First-principles data

LiHg2 (space group P6222) by DFT-r2SCAN -> shear modulus 6 GPa, Young's modulus 18 GPa
orthorhombic Er₁₅Ga₂Si₁₄ (space group No. 51) by r2SCAN+rVV10 -> shear modulus 71 GPa, Young's modulus 172 GPa
cubic La₂Pt₂O₇ (space group No. 227) by DFT-r2SCAN -> shear modulus 78 GPa, Young's modulus 206 GPa
rhombohedral thallium metaborate (space group No. 167) by DFT-r2SCAN -> shear modulus 8 GPa, Young's modulus 23 GPa
Ba5SrTe2O12 (space group P-1) by r2SCAN+rVV10 -> shear modulus 32 GPa, Young's modulus 88 GPa
hexagonal TiW₂C₃ (space group No. 194) by DFT-r2SCAN -> shear modulus 256 GPa, Young's modulus 619 GPa
tetragonal TaCu₃ (space group No. 123) by DFT-PBEsol -> shear modulus 53 GPa, Young's modulus 143 GPa
trigonal AgBi₄Te₂ (space group No. 164) by r2SCAN+rVV10 -> shear modulus 18 GPa, Young's modulus 48 GPa
rhombohedral Fe₈Al₁₈Si₅ (space group No. 148) by DFT-r2SCAN -> shear modulus 78 GPa, Young's modulus 198 GPa
trigonal Ga₂Al₅ (space group No. 164) by DFT-r2SCAN -> shear modulus 35.6 GPa, Young's modulus 93.5 GPa
V3AlB8 (space group P-6m2) by DFT-r2SCAN -> shear modulus 153 GPa, Young's modulus 373 GPa
rhombohedral TlAl₃Te₅ (space group No. 155) by DFT-r2SCAN -> shear modulus 13 GPa, Young's modulus 33 GPa
rhombohedral MnFe₂TiO₆ (space group No. 146) by r2SCAN+U -> shear modulus 81 GPa, Young's modulus 212 GPa
orthorhombic aluminium vanadate (space group No. 63) by r2SCAN+U -> shear modulus 75.5 GPa, Young's modulus 188 GPa
tetragonal Sr₂Nd₄Y₂Bi₄O₆Te (space group No. 139) by DFT-r2SCAN -> shear modulus 28 GPa, Young's modulus 72 GPa
orthorhombic ruthenium(III) iodide (space group No. 59) by r2SCAN+rVV10 -> shear modulus 8 GPa, Young's modulus 20 GPa